r²SCAN gives interstitial H in amorphous InGaZnO4 (charge -1, as a hydroxyl whose O is bonded to Ga at 1.83 Å, Zn at 1.97 Å, with the next O 1.52 Å from H) (remark: a learned potential made the glass; this method's wavenumbers just missed their lab check) a harmonic O–H bond-stretching wavenumber of 2900 1/cm, an O–H distance of 1.003 Å and a H Bader charge of 0.64 e.